First-principles data

| formula | system | method | remark | transition level below conduction band (0/-2) [eV] | transition level above valence band (0/-2) [eV] |
|---|---|---|---|---|---|
| interstitial O in amorphous InGaZnO4 of low density (4.75 g/cm³) | at a site where it rests at charge 0 as a peroxide ion, with O bonded to Zn at 2.01 Å, In at 2.25 Å, and O bonded to Ga at 1.90 Å, In at 2.27 Å | DD-PBE0 | a learned potential made the glass; not checked against measurements, and a related check on crystals missed; one site in one model | 1.59 | 2.54 |